DFT results

Calculations on the reaction Mo(N(CH3)2)2* → Mo(CH3NCH2)(N(CH3)2)* + H* on Mo(110) with rev-vdW-DF2 yield a C-H distance in the transition state (breaking bond) of 1.37 Å, a magnitude of the transition state's imaginary frequency (rigid slab) of 934 cm-1, a net Bader charge on the adsorbate in the transition state of -0.85 e and a zero-point correction to the forward barrier of -0.19 eV.